{"compound": "Lu2Sn2O7", "space_group": "Fd-3m", "method": "r2SCAN", "Lu-projected ⟨ωph⟩ [1/cm]": 110, "Sn-projected ⟨ωph⟩ [1/cm]": 226, "O-projected ⟨ωph⟩ [1/cm]": 443}
{"compound": "CoRu3", "space_group": "P-6m2", "method": "r2SCAN", "Co-projected ⟨ωph⟩ [1/cm]": 179, "Ru-projected ⟨ωph⟩ [1/cm]": 199}
{"compound": "FeAl2", "space_group": "Fddd", "method": "r2SCAN", "Fe-projected ⟨ωph⟩ [1/cm]": 222, "Al-projected ⟨ωph⟩ [1/cm]": 305}
{"compound": "BaPtRuO6", "space_group": "P312", "method": "r2SCAN", "phonon band centre [1/cm]": 338, "Debye temp. (from avg. phonon frequency) [K]": 649, "width of the largest phonon bandgap [1/cm]": 113, "ZPE [meV per atom]": 62.9, "specific isochoric heat capacity cv at T = 298 K [kJ/(kg K)]": 0.329}
{"compound": "NiSeO3·2H2O", "space_group": "P21/c", "method": "r2SCAN+U", "Ni-projected ⟨ωph⟩ [1/cm]": 214, "H-projected ⟨ωph⟩ [1/cm]": 1696, "Se-projected ⟨ωph⟩ [1/cm]": 257, "O-projected ⟨ωph⟩ [1/cm]": 430}
{"compound": "BiNiSbO6", "space_group": "P42nm", "method": "r2SCAN+U", "phonon band centre [1/cm]": 365, "Debye temp. (from avg. phonon frequency) [K]": 700, "width of the largest phonon bandgap [1/cm]": 80, "ZPE [meV per atom]": 67.9, "specific isochoric heat capacity cv at T = 298 K [kJ/(kg K)]": 0.350}
{"compound": "chalcopyrite In0.5Al0.5As", "method": "r2SCAN+rVV10", "In-projected ⟨ωph⟩ [1/cm]": 123, "Al-projected ⟨ωph⟩ [1/cm]": 300, "As-projected ⟨ωph⟩ [1/cm]": 176}
{"compound": "Ca4MnO5", "space_group": "I4/m", "method": "r2SCAN+U", "Ca-projected ⟨ωph⟩ [1/cm]": 247, "Mn-projected ⟨ωph⟩ [1/cm]": 151, "O-projected ⟨ωph⟩ [1/cm]": 347}